r2SCAN predicts that hexagonal TiFeBe4 in P-6m2 has a maximum local magnetic moment of 1.99 μB, a net magnetization of 0.00 T, a magnitude of the spin polarisation P at the Fermi energy of 0.00 % and a FM stabilisation energy against the most favourable competing order of -183 meV per magnetic atom.

r2SCAN+U predicts that monoclinic Fe3GaO6 in P21/c has a maximum local magnetic moment of 3.91 μB, a net magnetization of 0.00 T and a FM stabilisation energy against the most favourable competing order of -237 meV per magnetic atom.

r2SCAN predicts that triclinic ScMgNi5 in P1 (remark: the magnetic order is undecided) has a maximum local magnetic moment of 0.35 μB, a net magnetization of 0.14 T, a magnitude of the spin polarisation P at the Fermi energy of 39 % and a FM stabilisation energy against the most favourable competing order of 1 meV per magnetic atom.

OFR2 gives cubic Mn3Ni in Pm-3m a maximum local magnetic moment of 2.48 μB, a net magnetization of 0.29 T, a magnitude of the spin polarisation P at the Fermi energy of 7 % and a FM stabilisation energy against the most favourable competing order of -163 meV per magnetic atom.

r2SCAN+U gives monoclinic NiScRhO5 in P21/c a maximum local magnetic moment of 1.54 μB, a net magnetization of 0.00 T and a magnitude of the spin polarisation P at the Fermi energy of 100 %.

r2SCAN+U predicts that monoclinic Y2VO5 in C2/c (remark: the magnetic order is undecided) has a maximum local magnetic moment of 0.71 μB, a net magnetization of 0.10 T and a FM stabilisation energy against the most favourable competing order of 0.0 meV per magnetic atom.

r2SCAN gives monoclinic Ba5CAs2 in C2/m (remark: the magnetic order is undecided) a maximum local magnetic moment of 0.04 μB, a net magnetization of 0.03 T and a magnitude of the spin polarisation P at the Fermi energy of 35 %.

r2SCAN gives monoclinic Hf6V2Ge in C2/m a maximum local magnetic moment of 2.20 μB, a net magnetization of 0.00 T and a magnitude of the spin polarisation P at the Fermi energy of 0.00 %.

r2SCAN gives cubic Co2TiGe in Fm-3m a maximum local magnetic moment of 1.20 μB, a net magnetization of 0.48 T, a magnitude of the spin polarisation P at the Fermi energy of 100 % and a FM stabilisation energy against the most favourable competing order of 140 meV per magnetic atom. In the lab, it shows a saturation moment per atom of 0.485 μB (L2_1).

r2SCAN+U predicts that monoclinic MnF3 in C2/c has a maximum local magnetic moment of 3.30 μB, a net magnetization of 0.92 T and a FM stabilisation energy against the most favourable competing order of 8 meV per magnetic atom. In the lab, MnF3 (C2/c) shows an ordered moment of 4 μB (monoclinic, for Mn, neutron diffraction).

r2SCAN+U predicts that orthorhombic DyCrGeO5 in Pbam (remark: 4f moments left out) has a maximum local magnetic moment of 2.37 μB, a net magnetization of 0.00 T and a FM stabilisation energy against the most favourable competing order of -38 meV per magnetic atom.

r2SCAN predicts that LaHf4Mo2 in Pm has a maximum local magnetic moment of 0.17 μB, a net magnetization of 0.00 T, a magnitude of the spin polarisation P at the Fermi energy of 2 % and a FM stabilisation energy against the most favourable competing order of 9 meV per magnetic atom.

r2SCAN predicts that rhombohedral Mn3NiSi4 in R3 has a maximum local magnetic moment of 1.85 μB, a net magnetization of 0.66 T, a magnitude of the spin polarisation P at the Fermi energy of 73 % and a FM stabilisation energy against the most favourable competing order of 11 meV per magnetic atom.

r2SCAN+rVV10 predicts that triclinic AgCuSF6 in P-1 has a maximum local magnetic moment of 0.75 μB, a net magnetization of 0.00 T and a FM stabilisation energy against the most favourable competing order of -29 meV per magnetic atom.

r2SCAN gives tetragonal NbMnC in P4/nmm a maximum local magnetic moment of 3.01 μB, a net magnetization of 0.00 T, a magnitude of the spin polarisation P at the Fermi energy of 0.00 % and a FM stabilisation energy against the most favourable competing order of -273.7 meV per magnetic atom.

r2SCAN gives Cd6BeCoCr16S32 in P3m1 a maximum local magnetic moment of 2.87 μB, a net magnetization of 0.50 T and a FM stabilisation energy against the most favourable competing order of -26 meV per magnetic atom.

r2SCAN gives FeNi4AsTe2 in Pc a maximum local magnetic moment of 3.23 μB, a net magnetization of 0.00 T, a magnitude of the spin polarisation P at the Fermi energy of 0.00 % and a FM stabilisation energy against the most favourable competing order of -121 meV per magnetic atom.

r2SCAN+rVV10 gives orthorhombic Ni2Au2Se5 in Pca21 a maximum local magnetic moment of 1.20 μB, a net magnetization of 0.00 T and a magnitude of the spin polarisation P at the Fermi energy of 0.00 %.

r2SCAN+U predicts that rhombohedral SrBiCoSbO6 in R3 has a maximum local magnetic moment of 2.59 μB, a net magnetization of 0.00 T and a FM stabilisation energy against the most favourable competing order of -7 meV per magnetic atom.

r2SCANh gives rhombohedral MgVO2 in R-3m a maximum local magnetic moment of 2.16 μB, a net magnetization of 0.00 T and a FM stabilisation energy against the most favourable competing order of -284 meV per magnetic atom.

r2SCAN predicts that tetragonal V2AuGe in P4 (remark: the magnetic order is undecided) has a maximum local magnetic moment of 2.43 μB, a net magnetization of 0.07 T and a magnitude of the spin polarisation P at the Fermi energy of 1 %.

r2SCAN predicts that triclinic Ni2Mn3O8 in P-1 has a maximum local magnetic moment of 2.44 μB, a net magnetization of 0.47 T and a FM stabilisation energy against the most favourable competing order of -89 meV per magnetic atom.

r2SCAN+U gives monoclinic MnSnO4 in P21/c a maximum local magnetic moment of 2.61 μB, a net magnetization of 0.00 T and a FM stabilisation energy against the most favourable competing order of -8 meV per magnetic atom.

r2SCAN+U predicts that triclinic CoMn2WO6 in P-1 has a maximum local magnetic moment of 4.12 μB, a net magnetization of 0.00 T and a FM stabilisation energy against the most favourable competing order of -15 meV per magnetic atom.

r2SCAN+U predicts that hexagonal Cu4Fe7In12TiO33 in P-6 (remark: the magnetic order is undecided) has a maximum local magnetic moment of 3.89 μB and a net magnetization of 0.10 T.

r2SCAN gives trigonal Ni9N in P312 (remark: the magnetic order is undecided) a maximum local magnetic moment of 0.84 μB, a net magnetization of 0.49 T, a magnitude of the spin polarisation P at the Fermi energy of 58 % and a FM stabilisation energy against the most favourable competing order of 0.0 meV per magnetic atom.

HSE06 predicts that La2CuTiO6 in Pmc21 has a maximum local magnetic moment of 0.72 μB, a net magnetization of 0.00 T and a FM stabilisation energy against the most favourable competing order of -71 meV per magnetic atom.

r2SCAN+U predicts that monoclinic Tl2NiGeO5 in P21/m has a maximum local magnetic moment of 1.70 μB, a net magnetization of 0.00 T and a FM stabilisation energy against the most favourable competing order of -1 meV per magnetic atom.

r2SCAN+U predicts that tetragonal MgNiZrO4 in P4/nmm has a maximum local magnetic moment of 1.66 μB, a net magnetization of 0.00 T and a FM stabilisation energy against the most favourable competing order of -88 meV per magnetic atom.

r2SCAN gives Co4Si3 in R3c a maximum local magnetic moment of 1.27 μB, a net magnetization of 0.15 T and a magnitude of the spin polarisation P at the Fermi energy of 27 %.

r2SCAN predicts that TiFe2Ni4Zn2Al3 in P-3m1 (remark: the magnetic order is undecided) has a maximum local magnetic moment of 1.88 μB, a net magnetization of 0.30 T, a magnitude of the spin polarisation P at the Fermi energy of 20 % and a FM stabilisation energy against the most favourable competing order of 34 meV per magnetic atom.

r2SCAN gives DyMn2Co3 in P6/mmm (remark: 4f moments left out) a maximum local magnetic moment of 3.35 μB, a net magnetization of 1.46 T, a magnitude of the spin polarisation P at the Fermi energy of 50 % and a FM stabilisation energy against the most favourable competing order of 92 meV per magnetic atom.